We ran DFT-LDA on ReSSe (P-3m1) (remark: doubtful: it includes the strain energy of another functional's geometry) and found that its ΔEf is -0.30 eV/atom.
When a calcium dopant on a sodium site in NaFeO2 (C2/m) (site fraction 1/8) is calculated with LDA+U, the total spin magnetic moment of the cell is 1 Bohr magnetons and the highest spin moment of any atom is 4.175 Bohr magnetons.
We ran r2SCAN+rVV10 on a tin dopant on an indium site in Zr2InC MAX phase (site fraction 1/8) and found that its density of electronic states g(E) within roughly 0.4 eV on either side of the Fermi level is 0.278 states/eV per atom.
We ran DFT (PBEsol) on a cesium dopant on a potassium site in K3B2Nb3O12 (P31m) (site fraction 1/6) and found that its substitutional energy is 0.32 eV.
We ran WC on Te (Pm-3m) and found that its compression modulus is 60 GPa. Measurements on Te (P3121) find a bulk modulus of 23.3 GPa (298 K).
When LiVF3 (R3c) is calculated with PBEsol+U, the highest spin moment of any atom is 2.753 Bohr magnetons.
When a 2D slab of monoclinic GeAs (C2/m) (number of layers: 1) is calculated with DFT-LDA, the cleavage energy Ecl is 0.42 J/m2.
When Ag2Cu2Al (R3m) is calculated with DFT (PBEsol), the volume is 14.4 A^3/atom.
We ran DFT (PBE) on neutral antisite cobalt on the silicon sublattice (6-fold site) in CoPt3Ge2Si2 (Pm) (supercell size: 32 atoms, reference: pure elements) (remark: doubtful: it includes the strain energy of another functional's geometry) and found that its formation enthalpy is 2.42 eV.
When the (110) surface plane of zinc-blende NbN (6.7 Å thick) is calculated with DFT-LDA, the computed bandgap energy is 0.00 eV. In the lab, bulk NbN (δ, cubic, Fm-3m) shows a band gap of 0 eV (a metal, no gap).
We ran DFT (PBEsol) on the (11-20) surface of TiSiC2 (P63mc) (4.8 Å film) and found that its surface energy per unit area is 2.17 J/m2.
We ran DFT (r2SCAN) on the (10-10) surface plane of 2H-SiC (hydrogen-terminated film, 8.0 Å thick) and found that its IP is 5.19 eV.
We ran DFT-LDA on the (001) surface plane of FeB (Pnma) (5.9 Å thick) (remark: doubtful) and found that its density of electronic states g(E) within roughly 0.2 eV on either side of the Fermi level is 0.649 states/eV per atom and its DOS spin polarization near EF is -42.96 %.
We ran DFT (PBEsol) on ordered Cd0.875Hg0.125Se0.75Te0.25 (Amm2) and found that its lattice parameter a is 4.384 Å, its unit cell dimension b is 17.52 Å and its lattice constant c is 12.34 Å.
When Zn substituting for Sc in ScAl3O6 (R3) (1 in 4) is calculated with PBE+U, the total spin magnetic moment of the cell is 1 Bohr magnetons and the highest spin moment of any atom is 0.094 Bohr magnetons.
When the (110) surface plane of AgPdAl2 (Fm-3m) (11.1 Å thick) is calculated with DFT (r2SCAN), the computed bandgap energy is 0.00 eV.